Calculated properties

According to DFT (r2SCAN), an N dangling bond (back-bonded to two Si atoms) with added H near the Si3N4/Si(001) interface (1.4 Å into the a-Si3N4 from interface 2) (remark: one site in one model; a lower structure may be missing; not checked against measurements) has a binding energy (positive if bound) relative to interstitial H 4.3 Å into the amorphous Si3N4 (Fermi level at the VBM of Si) of 1.72 eV, a binding energy (positive if bound) relative to interstitial H 4.3 Å into the amorphous Si3N4 (Fermi level at mid-gap of Si) of 1.72 eV and a binding energy (positive if bound) relative to interstitial H 4.3 Å into the amorphous Si3N4 (Fermi level at the CBM of Si) of 1.60 eV.
According to rev-vdW-DF2, oxygen interstitial in the subsurface region of Ir(111) (1.7 O atoms/nm², lowest-energy site within 2.15 Å below the surface) (remark: this method missed its lab check on pure metals) has an E_abs (O reference: H2O(g) − H2(g), exothermic if < 0) of 3.40 eV and a ΔE vs. O(ads) of 2.96 eV.
At the LAK on r2SCAN geometries level, an O atom (bonded to 1 In, 2 Ga and 1 Zn at 1.87 to 2.31 Å) in amorphous In-Ga-Zn oxide (In:Ga:Zn = 2:1:1) (defect-free, quenched sample 3) (remark: such values missed their lab check; a learned potential made the glass; the sign means little, as η is near 1) shows a nuclear quadrupole coupling constant C_Q of ¹⁷O of 3.32 MHz.
According to harmonic transition-state theory on RPBE//rev-vdW-DF2, the reaction Mo(EtCp)2* + O* → Mo(EtCp)* + cyclo[C(CH2CH3)(O)CHCHCHCH]* on Mo(110) (remark: the saddle is only one stage's, and another may be higher; a lower path, on which other bonds change too, may exist; DFT didn't follow the whole path) has a log₁₀(k1/s⁻¹), forward step, per site with θ = 1 for each adsorbed reactant, T = 200 °C of -18.6, a log₁₀(k1/s⁻¹), forward step, per site with θ = 1 for each adsorbed reactant, T = 300 °C of -13.2, a log₁₀(k1/s⁻¹), forward step, per site with θ = 1 for each adsorbed reactant, T = 400 °C of -9.4 and a log10 kb (s⁻¹ per site, unit coverages) at 300 °C of 2.8.